{"compound": "SiOC(CF3)(CHC(CF3)(O))/Rh(111)", "method": "rev-vdW-DF2", "shortest bond from adsorbate O to surface Rh [Å]": 2.19, "shortest bond from adsorbate C to surface Rh [Å]": 2.08, "shortest bond from adsorbate Si to surface Rh [Å]": 2.25, "longest O-C bond length within the adsorbate [Å]": 1.41, "longest C-C bond length within the adsorbate [Å]": 1.53, "O-Si bond length within the adsorbate [Å]": 1.68}